At the HSE06 level, orthorhombic K2NaTiF6 [Immm] shows a calculated VBM–CBM gap of 3.23 eV.